Calculated properties

Calculations on AlBAs<sub>2</sub> [R3m, No. 160] with GGA-PBEsol yield a hole mass (harmonic mean over directions) of 0.219 m_e, a shear modulus (Hill average) of 59.87 GPa, a Young's modulus (Hill average) of 147.2 GPa, an elastic constant C11 of 166.6 GPa and an elastic constant C12 of 42.56 GPa.